When Ag₃ClF₄ [No. 9] is calculated with r²SCAN, the E_f is -1.1 eV per atom.
We ran r2SCAN+rVV10 on Li2Pb2O3 [P21/c] and found that its E_f is -1.5 eV per atom.
We ran r²SCAN on Y₂ScZrAs₄ [No. 10] and found that its E_f is -1.6 eV per atom.
We ran r2SCAN+U on NiSnF₄ [No. 15] and found that its E_f is -2.3 eV per atom.
We ran r²SCAN on Ba₃ZnGe₃ [No. 12] and found that its E_f is -0.6 eV per atom.
We ran r²SCAN on Ca₂Ni₄InGe₃ [No. 115] and found that its E_f is -0.5 eV per atom.
When CaGa2TeO6 [C2/c] is calculated with r²SCAN, the E_f is -2.0 eV per atom.
We ran r²SCAN on Ba₆RhAu [No. 163] and found that its E_f is -0.3 eV per atom.
We ran r²SCAN on Ca₅YZn₆ [No. 65] and found that its E_f is -0.3 eV per atom.
We ran r²SCAN on CaRuRhB₂ [No. 119] and found that its E_f is -0.5 eV per atom.
We ran r²SCAN on YMg2Pt4Al [R-3m] and found that its E_f is -1.0 eV per atom.
When Ca₂NiN₂ [No. 12] is calculated with r²SCAN, the E_f is -0.7 eV per atom.
When NbRhIrZn [F-43m] is calculated with r²SCAN, the E_f is -0.5 eV per atom.
When BaTi₃Bi₄ [No. 69] is calculated with r2SCAN+rVV10, the E_f is -0.5 eV per atom.
We ran r²SCAN on LaAg₂Al₂ [No. 129] and found that its E_f is -0.4 eV per atom.
We ran r²SCAN on ZrNi15Sn4 [P4/mmm] and found that its E_f is -0.2 eV per atom.
When Hg₂Tl₇ [No. 164] is calculated with r²SCAN, the E_f is 0.0 eV per atom.
We ran r²SCAN on Na₃AlB₄O₉ [No. 11] and found that its E_f is -2.6 eV per atom.
We ran r2SCAN+rVV10 on C₁₀H₆Ag₂N₁₀O₆ [No. 15] and found that its E_f is 0.0 eV per atom.
We ran r2SCAN+rVV10 on BaUNpS6 [P-31c] and found that its E_f is -1.7 eV per atom.
We ran r2SCAN+U on TlPuBr5 [C2/c] and found that its E_f is -1.4 eV per atom.
When K₂CaPu₃O₁₂ [No. 2] is calculated with r2SCAN+U, the E_f is -2.5 eV per atom.
We ran r2SCAN+U on Ba₄YFe₃O₁₂ [No. 2] and found that its E_f is -2.5 eV per atom.
We ran r²SCAN on Hf₄GaC₂ [No. 63] and found that its E_f is -0.8 eV per atom.
We ran r²SCAN on Ti5InSb2 [I4/mcm] and found that its E_f is -0.5 eV per atom.
We ran r2SCAN+U on CuNiF₅ [No. 71] and found that its E_f is -1.8 eV per atom.
When CsKVS3 [C2/m] is calculated with r2SCAN+rVV10, the E_f is -1.4 eV per atom.
When Pt₃Se₂ [No. 155] is calculated with r²SCAN, the E_f is -0.1 eV per atom.
We ran r2SCAN+rVV10 on CdAu₂I₄ [No. 82] and found that its E_f is -0.2 eV per atom.
We ran r²SCAN on RbKPb2F6 [Amm2] and found that its E_f is -2.7 eV per atom.
We ran r2SCAN+rVV10 on C₁₄H₂₀N₂O₃S [No. 2] and found that its E_f is -0.2 eV per atom.
When SrCuH₂F₈ [No. 2] is calculated with r²SCAN, the E_f is -2.2 eV per atom.